Simulation summary

At the transition-state theory on r²SCAN+rVV10 level, the reaction Si-H* + Si3H8 → Si-SiH2(SiH3)* + SiH4 on H-passivated Si(100)-2×1 with each dimer atom bonded to one H (supercell area 1.18 nm², p_gas = 10 Pa) (remark: this method missed its lab check on sticking probabilities; with estimated vibrations) shows a log10(A / s⁻¹) for the reaction from the adsorbed state at 250 °C of 11.9 and a log10 of the first-order rate constant for reaction of the adsorbed species, in s⁻¹, at 250 °C of -9.0.
According to transition-state theory on r²SCAN+rVV10, the reaction [C6H5S]* + MoCl5 → Cl* + [C6H5S]MoCl4* at a full inhibitor layer of benzenethiol (bound by PhSH → C6H5S* + ½ H2; 2.8 per nm²) on bare TiN(100) surface (supercell area 1.78 nm², p_gas = 10 Pa) (remark: not checked against measurements; from a constrained structure, not a true saddle; the top lies beyond the product, and no barrier on the way was located; with estimated vibrations) has a log10(A / s⁻¹) for the reaction from the adsorbed state at 400 °C of 13.2.
According to transition-state theory on r²SCAN+rVV10, the reaction N-H* + Ru(C6H6)(chd) → N-Ru(chd)(C6H6·H)* (Ru(C6H6)(chd) = (benzene)(1,3-cyclohexadiene)ruthenium) on AlN(0001) with 3/4 ML NH2 and 1/4 ML NH3 on the top-layer Al atoms (supercell area 1.00 nm², p_gas = 10 Pa) (remark: this method missed its lab check on sticking probabilities; a higher saddle may lie on the way; a lower path may exist; the polar slab has an unscreened field; with estimated vibrations) has a log10(A / s⁻¹) for the reaction from the adsorbed state at 250 °C of 11.7 and a log10 of the first-order rate constant for reaction of the adsorbed species, in s⁻¹, at 250 °C of -20.7.
According to transition-state theory on r²SCAN+rVV10, the reaction [C2H3O2]* + Hf(MeCp)2Me2 → Me* + [C2H3O2]Hf(MeCp)2Me* (Hf(MeCp)2Me2 = dimethylbis(methylcyclopentadienyl)hafnium) at a full inhibitor layer of acetic acid (bound by AcOH + OH* → C2H3O2* + H2O; 6.7 per nm²), less one molecule per cell, on amorphous HfO2 surface bearing 6.7 OH groups per nm² (supercell area 1.19 nm², p_gas = 10 Pa) (remark: not checked against measurements; one patch of a glass that a learned potential made; with estimated vibrations) has a log10(A / s⁻¹) for the reaction from the adsorbed state at 250 °C of 12.4 and a log10 of the first-order rate constant for reaction of the adsorbed species, in s⁻¹, at 250 °C of -3.9.
According to transition-state theory on r²SCAN+rVV10, the reaction N-[C4H8O]* + Ru(EtCp)2 → N-Ru(EtCp)* + [C4H8O]EtCp* (Ru(EtCp)2 = bis(ethylcyclopentadienyl)ruthenium) at a full inhibitor layer of butanal (bound by butanal → C4H8O*; 0.9 per nm²) on NH2/NH-terminated amorphous Si3N4 (4.3 NH2/nm², 4.3 NH/nm²) (supercell area 1.16 nm², p_gas = 10 Pa) (remark: not checked against measurements; a structure isn't fully relaxed; from a constrained structure, not a true saddle; its edge-sharing tetrahedra may be unusually reactive; one patch of a glass that a learned potential made; the slab has a lower form; with estimated vibrations) has a log10(A / s⁻¹) for the reaction from the adsorbed state at 250 °C of 12.9 and a log10 of the first-order rate constant for reaction of the adsorbed species, in s⁻¹, at 250 °C of -43.8.
At the transition-state theory on r²SCAN+rVV10 level, the reaction [C5H4N]* + Hf(OtBu)4 → OtBu* + [C5H4N]Hf(OtBu)3* (Hf(OtBu)4 = tetrakis(tert-butoxo)hafnium) at a full inhibitor layer of pyridine (bound by pyridine → C5H4N* + ½ H2; 4.7 per nm²), less one molecule per cell, on bare W(110) (1.48 nm² cell, gas at 10 Pa) (remark: not checked against measurements; from a constrained structure, not a true saddle; with estimated vibrations) shows a log10(A / s⁻¹) for the reaction from the adsorbed state at 250 °C of 9.7 and a log10 of the first-order rate constant for reaction of the adsorbed species, in s⁻¹, at 250 °C of -25.9.
At the transition-state theory on r²SCAN+rVV10 level, the reaction [C5H7O2]* + MoCl5 → Cl* + [C5H7O2]MoCl4* at a full inhibitor layer of acetylacetone (enol) (bound by Hacac → C5H7O2* + ½ H2; 2.7 per nm²) on bare Co(0001) (1.47 nm² cell, gas at 10 Pa) (remark: not checked against measurements; each molecule is taken to wait as the bound ion; from a constrained structure, not a true saddle; the adsorbed precursor is ionized, so this holds only at about one per cell; the rate leaves out the wait in a deeper state, so may be far too fast; the top may be a constrained point on the way into the layer; with estimated vibrations) shows a log10(A / s⁻¹) for the reaction from the adsorbed state at 400 °C of 12.5 and a log10 of the first-order rate constant for reaction of the adsorbed species, in s⁻¹, at 400 °C of -0.1.
At the transition-state theory on r²SCAN+rVV10 level, the reaction Ru(tmm)(CO)3 → Ru(tmm)(CO)2* + CO (Ru(tmm)(CO)3 = tricarbonyl(trimethylenemethane)ruthenium) at a full inhibitor layer of acetic acid (bound by AcOH + OH* → C2H3O2* + H2O; 5.4 per nm²) on amorphous Al2O3 surface bearing 7.2 OH groups per nm² (supercell area 1.11 nm², p_gas = 10 Pa) (remark: not checked against measurements; a higher saddle may lie on the way; a surface atom is drawn up, over an unknown barrier; an unconfirmed saddle; one patch of a glass that a learned potential made; the reference layer relaxed to a lower form; the slab has a lower form; with estimated vibrations) shows a log10(A / s⁻¹) for the reaction from the adsorbed state at 250 °C of 13.4 and a log10 of the first-order rate constant for reaction of the adsorbed species, in s⁻¹, at 250 °C of -15.9.
At the transition-state theory on r²SCAN+rVV10 level, the reaction O-H* + Hf(MeCp)2Me2 → O-Hf(MeCp)2Me* + CH4 (Hf(MeCp)2Me2 = dimethylbis(methylcyclopentadienyl)hafnium) at a full inhibitor layer of acetic acid (bound by AcOH + OH* → C2H3O2* + H2O; 3.4 per nm²) on amorphous SiO2 surface bearing 4.1 OH groups per nm² (supercell area 1.45 nm², p_gas = 10 Pa) (remark: not checked against measurements; one patch of a glass that a learned potential made; the slab has a lower form; with estimated vibrations) shows a log10(A / s⁻¹) for the reaction from the adsorbed state at 250 °C of 12.3 and a log10 of the first-order rate constant for reaction of the adsorbed species, in s⁻¹, at 250 °C of -2.6.
At the transition-state theory on r²SCAN+rVV10 level, the reaction MoO2Cl2 → MoO2Cl2* (between the inhibitors) at a full inhibitor layer of pivalic acid (bound by tBuCOOH → C5H9O* + O* + ½ H2; 2.6 per nm²) on bare Mo(110) (1.54 nm² cell, gas at 10 Pa) (remark: not checked against measurements; from a constrained structure, not a true saddle; the inhibitors move aside, over an unknown barrier; the top may be a constrained point on the way into the layer; with estimated vibrations) shows a log10(A / s⁻¹) for the reaction from the adsorbed state at 400 °C of 12.2 and a log10 of the first-order rate constant for reaction of the adsorbed species, in s⁻¹, at 400 °C of 9.6.
At the transition-state theory on r²SCAN+rVV10 level, the reaction Hf(NMe2)4 → C8H23HfN4* + H* (by C-H scission; Hf(NMe2)4 = tetrakis(dimethylamido)hafnium) at a full inhibitor layer of 1,2,4-triazole (bound by triazole → C2H3N3*; 3.8 per nm²), less one molecule per cell, on pristine Ru(0001) (supercell area 1.57 nm², p_gas = 10 Pa) (remark: not checked against measurements; an unconfirmed saddle; with estimated vibrations) shows a log10(A / s⁻¹) for the reaction from the adsorbed state at 250 °C of 8.6 and a log10 of the first-order rate constant for reaction of the adsorbed species, in s⁻¹, at 250 °C of 6.4.
At the transition-state theory on r²SCAN+rVV10 level, the reaction Mo(MeCp)(CO)2(NO) → Mo(MeCp)(CO)2* + NO* (Mo(MeCp)(CO)2(NO) = dicarbonyl(methylcyclopentadienyl)(nitrosyl)molybdenum) on pristine Pt(111) (supercell area 1.07 nm², p_gas = 10 Pa) (remark: this method missed its lab check on sticking probabilities; its electronic state is in doubt) shows a log10(A / s⁻¹) for the reaction from the adsorbed state at 250 °C of 12.5 and a log10 of the first-order rate constant for reaction of the adsorbed species, in s⁻¹, at 250 °C of 11.7.
According to transition-state theory on r²SCAN+rVV10, the reaction N-H* + PH2(tBu) → N-PH2* + isobutane (PH2(tBu) = (tert-butyl)phosphine) on amorphous Si2N2O with 1.7 NH2, 3.4 OH and 3.4 NH per nm² (1.18 nm² cell, gas at 10 Pa) (remark: this method missed its lab check on sticking probabilities; its edge-sharing tetrahedra may be unusually reactive; one patch of a glass that a learned potential made; the slab has a lower form; with estimated vibrations) has a log10(A / s⁻¹) for the reaction from the adsorbed state at 250 °C of 11.5 and a log10 of the first-order rate constant for reaction of the adsorbed species, in s⁻¹, at 250 °C of -18.5.
According to transition-state theory on r²SCAN+rVV10, the reaction [C5H9O2]* + Ru(tmm)(CO)3 → [C5H9O2]Ru(tmm)(CO)2* + CO (Ru(tmm)(CO)3 = tricarbonyl(trimethylenemethane)ruthenium) at a full inhibitor layer of pivalic acid (bound by tBuCOOH → C5H9O2* + ½ H2; 3.4 per nm²) on pristine Cu(111) (supercell area 1.48 nm², p_gas = 10 Pa) (remark: not checked against measurements; a higher saddle may lie on the way; an unconfirmed saddle; with estimated vibrations) has a log10(A / s⁻¹) for the reaction from the adsorbed state at 250 °C of 13.0 and a log10 of the first-order rate constant for reaction of the adsorbed species, in s⁻¹, at 250 °C of -12.7.
At the transition-state theory on r²SCAN+rVV10 level, the reaction Hf(OiPr)4 → Hf(OiPr)3* + OiPr* (Hf(OiPr)4 = tetraisopropoxohafnium) on wurtzite CoO(0001) with 5.7 bridging OH per nm² (a model of cobalt's native oxide) (1.40 nm² cell, gas at 10 Pa) (remark: this method missed its lab check on sticking probabilities; includes a rearrangement of the surface; the saddle may be that of another motion; with estimated vibrations) shows a log10(A / s⁻¹) for the reaction from the adsorbed state at 250 °C of 13.1 and a log10 of the first-order rate constant for reaction of the adsorbed species, in s⁻¹, at 250 °C of 2.2.
At the transition-state theory on r²SCAN+rVV10 level, the reaction O-H* + MoCl5 → O-MoCl4* + HCl at a full inhibitor layer of butylphosphonic acid (bound by BuPO3H2 + OH* → PC4H10O3* + H2O; 3.4 per nm²), less one molecule per cell, on amorphous TiO2 with 4.1 OH per nm² (1.46 nm² cell, gas at 10 Pa) (remark: not checked against measurements; from a constrained structure, not a true saddle; one patch of a glass that a learned potential made; the reference layer relaxed to a lower form; with estimated vibrations) shows a log10(A / s⁻¹) for the reaction from the adsorbed state at 400 °C of 13.2 and a log10 of the first-order rate constant for reaction of the adsorbed species, in s⁻¹, at 400 °C of -0.4.